First-principles data

La₂Ir₃CuGa₄ intermetallic (space group P4̄m2, no. 115), ε_biax = -1% in the (110) plane; DFT (PBEsol); density of states within about 0.2 eV of the Fermi energy: 0.712 states/eV per atom; ⟨σ_∥⟩ (tension positive): -0.698 GPa
CuAlF₄ (copper aluminum fluoride) (space group P4̄3m, no. 215), at a pressure of 4 GPa; B3LYP; computed bandgap: 2.58 eV
Pd2CuGa (space group P4/mmm), -0.8% biaxial strain in the (001) plane; hybrid DFT (HSE06); volume per atom: 13.8 Å³/atom
Ni₂FeCo intermetallic (space group I4̄m2, no. 119); MEAM (force field); lowest zone-center optical phonon frequency (negative if imaginary): 213.5 cm^-1
GaBPAs (space group R3m, no. 160), ε_biax = +2.4% in the (0001) plane; hybrid DFT (HSE06); computed minimum direct energy gap: 1.705 eV; strain energy: 14.11 meV atom⁻¹; ⟨σ_∥⟩ (tension positive): 5.402 GPa
Zr3InN2 (space group P63/mmc), at 12 GPa; DFT (r2SCAN); unit-cell edge length a: 3.193 Å; lattice constant c: 19.96 Å; density ρ: 7.849 g/cm³; average nearest-neighbor distance: 2.380 Å; minimum first-shell coordination distance d_min of Zr: 2.249 Å; longest center-to-vertex distance in the Zr coordination polyhedron: 2.255 Å
HfWO₅ (hafnium tungsten oxide) (space group C2/m, no. 12), +1% [001] uniaxial strain; AM05; volume per atom: 14.1 Å³/atom
HfTiZr4Ga4 (space group P4/m); DFT (r2SCAN); unit-cell edge length a: 7.156 Å; density ρ: 7.457 g/cm³; average nearest-neighbor distance: 2.679 Å